Simulation summary

When Sr and Hf co-doped wurtzite AlN (12.5% and 12.5% of cation sites, respectively) (zero external stress, random alloy modelled by one Al36Sr6Hf6N48 SQS) is calculated with r2SCAN+rVV10, the density is 4.686 g/cm³, the ω_eff,⊥ of the polar phonons (⊥ c) is 553 cm^-1 and the c-axis effective polar phonon wavenumber is 502 cm^-1.